Calculated properties

Calculations on zinc-blende SiGe (F-43m) (+1.2% biaxial strain in the (110) plane) with PBEsol yield an energy difference ΔE with respect to the unstrained lattice of 3.361 meV atom⁻¹ and a ⟨σ$_∥$⟩ (tension positive) of 2.161 GPa.
With MACE-MPA-0+D3(BJ) (machine-learned potential), we obtain for Ga$_2$InSe$_2$Te (P3m1, No. 156) ((0001) plane strained biaxially by +2.4%) an energy difference ΔE with respect to the unstrained lattice of 8.316 meV atom⁻¹ and a ⟨σ$_∥$⟩ (tension positive) of 1.920 GPa.
With r2SCAN+D3(BJ), we obtain for Sr2H4SeS3 (Cm) (-3% uniaxial strain along [001], other dimensions held) an energy difference ΔE with respect to the unstrained lattice of 2.252 meV atom⁻¹ and a uniaxial stress (tension positive) of -1.090 GPa.
With PBEsol, we obtain for IrPtSn$_4$ (P4/mmm, No. 123) ((001) plane strained biaxially by +1.6%) (remark: doubtful) an energy difference ΔE with respect to the unstrained lattice of 6.122 meV atom⁻¹.
With r²SCAN, we obtain for InAl2NAs2 (P3m1) (+1.5% biaxial strain in the (0001) plane) an energy difference ΔE with respect to the unstrained lattice of 5.054 meV atom⁻¹ and a ⟨σ$_∥$⟩ (tension positive) of 2.654 GPa.
With r²SCAN, we obtain for Ga2Te5 (I4/m) (+2.25% uniaxial strain along [100]) an energy difference ΔE with respect to the unstrained lattice of 1.840 meV atom⁻¹ and a uniaxial stress (tension positive) of 0.788 GPa.
With r²SCAN, we obtain for Ag$_2$GeHgSe$_2$Te$_2$ (Fmm2, No. 42) (uniaxial [100] strain of +3%, laterally clamped) an energy difference ΔE with respect to the unstrained lattice of 4.544 meV atom⁻¹ and a uniaxial stress (tension positive) of 1.553 GPa.
Calculations on CoGe$_2$IrLu (I$\bar{4}$m2, No. 119) (+1.5% biaxial strain in (001), no Poisson relaxation) with PET-OMat-S (machine-learned potential) yield an energy difference ΔE with respect to the unstrained lattice of 7.033 meV atom⁻¹ and a ⟨σ$_∥$⟩ (tension positive) of 4.361 GPa.
Calculations on AgRh$_2$Y$_3$ (P4/mmm, No. 123) ((001) plane strained biaxially by -1.5%) with PET-OMAD-S (machine-learned potential) yield an energy difference ΔE with respect to the unstrained lattice of 3.630 meV atom⁻¹ and a ⟨σ$_∥$⟩ (tension positive) of -1.884 GPa.
With PET-OMat-S (machine-learned potential), we obtain for LaLuCo2Si2 (Imma) (-2.4% uniaxial strain along [100]) an energy difference ΔE with respect to the unstrained lattice of 1.076 meV atom⁻¹ and a uniaxial stress (tension positive) of -2.589 GPa.
Calculations on AuSn2Sb (R-3m) (+3% biaxial strain in the (0001) plane) with PET-OMAD-S (machine-learned potential) yield an energy difference ΔE with respect to the unstrained lattice of 6.591 meV atom⁻¹ and a ⟨σ$_∥$⟩ (tension positive) of 1.232 GPa.
With SevenNet-0+D3(BJ) (machine-learned potential), we obtain for B4 MgSe (-0.75% [11$\bar{2}$0] uniaxial strain) an energy difference ΔE with respect to the unstrained lattice of 0.196 meV atom⁻¹ and a uniaxial stress (tension positive) of -0.323 GPa.
With MACE-MPA-0 (machine-learned potential), we obtain for CoPdAg2In (P3m1) (+0.8% biaxial strain in the (0001) plane) an energy difference ΔE with respect to the unstrained lattice of 1.088 meV atom⁻¹ and a ⟨σ$_∥$⟩ (tension positive) of 1.171 GPa.
With r²SCAN, we obtain for Ba$_2$BiKO$_5$ (Immm, No. 71) ((010) plane strained biaxially by -2%) an energy difference ΔE with respect to the unstrained lattice of 8.300 meV atom⁻¹ and a ⟨σ$_∥$⟩ (tension positive) of -3.599 GPa.
With LDA, we obtain for chalcopyrite GeMgP$_2$ (uniaxial [001] strain of +2.4%, laterally clamped) an energy difference ΔE with respect to the unstrained lattice of 3.142 meV atom⁻¹ and a uniaxial stress (tension positive) of 1.995 GPa.
With SevenNet-0 (machine-learned potential), we obtain for K$_2$O$_4$RbRe (I$\bar{4}$, No. 82) ((001) plane strained biaxially by -1.6%) an energy difference ΔE with respect to the unstrained lattice of 1.611 meV atom⁻¹ and a ⟨σ$_∥$⟩ (tension positive) of -0.748 GPa.
With PET-OMAD-S (machine-learned potential), we obtain for O$_2$SeY$_2$ (P$\bar{3}$m1, No. 164) (-2% [11$\bar{2}$0] uniaxial strain) an energy difference ΔE with respect to the unstrained lattice of 3.172 meV atom⁻¹ and a uniaxial stress (tension positive) of -3.009 GPa.
Calculations on Cs$_2$I$_4$InNa (P2/m, No. 10) ((001) plane strained biaxially by +3%) with r²SCAN yield an energy difference ΔE with respect to the unstrained lattice of 3.422 meV atom⁻¹ and a ⟨σ$_∥$⟩ (tension positive) of 0.373 GPa.
Calculations on ordered Ga$_{0.5}$Al$_{0.5}$As (P3m1, No. 156) ((0001) plane strained biaxially by +0.5%) with r2SCAN+D3(BJ) yield an energy difference ΔE with respect to the unstrained lattice of 0.639 meV atom⁻¹ and a ⟨σ$_∥$⟩ (tension positive) of 0.883 GPa.
Calculations on Na2PbCdCl6 (R3) (+0.5% uniaxial strain along [1-100]) with r²SCAN yield an energy difference ΔE with respect to the unstrained lattice of 0.049 meV atom⁻¹ and a uniaxial stress (tension positive) of 0.120 GPa.
With WC, we obtain for F$_6$InNaSn (P312, No. 149) ((0001) plane strained biaxially by +1%) an energy difference ΔE with respect to the unstrained lattice of 0.480 meV atom⁻¹ and a ⟨σ$_∥$⟩ (tension positive) of 0.443 GPa.
Calculations on In4GaP5 (I-4) (-3% uniaxial strain along [100]) with MACE-MPA-0 (machine-learned potential) yield an energy difference ΔE with respect to the unstrained lattice of 4.604 meV atom⁻¹ and a uniaxial stress (tension positive) of -1.917 GPa.
Calculations on ordered PtI$_{0.5}$Br$_{1.5}$ (P1, No. 1) ((001) plane strained biaxially by -1%) with r²SCAN yield an energy difference ΔE with respect to the unstrained lattice of 0.368 meV atom⁻¹ and a ⟨σ$_∥$⟩ (tension positive) of -0.205 GPa.
With PBEsol, we obtain for PbSnSe2 (P4/mmm) (+0.8% biaxial strain in the (001) plane) an energy difference ΔE with respect to the unstrained lattice of 1.538 meV atom⁻¹ and a ⟨σ$_∥$⟩ (tension positive) of 1.136 GPa.
With PBEsol, we obtain for Au$_2$Ba$_2$Sn (Immm, No. 71) ((100) plane strained biaxially by +3%) (remark: doubtful) an energy difference ΔE with respect to the unstrained lattice of 9.828 meV atom⁻¹.
Calculations on NaSbSe$_2$ (R$\bar{3}$m, No. 166) ((11$\bar{2}$0) plane strained biaxially by -1.5%) with r²SCAN yield an energy difference ΔE with respect to the unstrained lattice of 3.047 meV atom⁻¹ and a ⟨σ$_∥$⟩ (tension positive) of -1.293 GPa.
With PBEsol, we obtain for ordered Mg$_{0.5}$Zn$_{0.5}$O (I4$_1$/amd, No. 141) ((001) plane strained biaxially by -1.5%) an energy difference ΔE with respect to the unstrained lattice of 4.279 meV atom⁻¹ and a ⟨σ$_∥$⟩ (tension positive) of -4.431 GPa.
Calculations on L12 MnPt3 (Pm-3m) (+1.6% biaxial strain in the (110) plane, other dimensions held) with PET-OMat-S (machine-learned potential) yield an energy difference ΔE with respect to the unstrained lattice of 9.963 meV atom⁻¹ and a ⟨σ$_∥$⟩ (tension positive) of 6.447 GPa.
With PBEsol, we obtain for AsO$_5$Ta (P4/nmm, No. 129) (-1.2% [110] uniaxial strain) an energy difference ΔE with respect to the unstrained lattice of 0.865 meV atom⁻¹ and a uniaxial stress (tension positive) of -1.786 GPa.
Calculations on Ba$_2$BeN$_2$ (I4/mmm, No. 139) (-1.5% [100] uniaxial strain) with r²SCAN yield an energy difference ΔE with respect to the unstrained lattice of 1.270 meV atom⁻¹ and a uniaxial stress (tension positive) of -1.330 GPa.
Calculations on MgO$_2$ (Pa$\bar{3}$, No. 205) ((001) plane strained biaxially by -1.5%) with MACE-MPA-0 (machine-learned potential) yield an energy difference ΔE with respect to the unstrained lattice of 2.922 meV atom⁻¹ and a ⟨σ$_∥$⟩ (tension positive) of -3.210 GPa.
With optB88-vdW, we obtain for Ba$_3$O$_7$Sr$_4$ (Immm, No. 71) (-2.4% [001] uniaxial strain) an energy difference ΔE with respect to the unstrained lattice of 4.410 meV atom⁻¹ and a uniaxial stress (tension positive) of -3.030 GPa.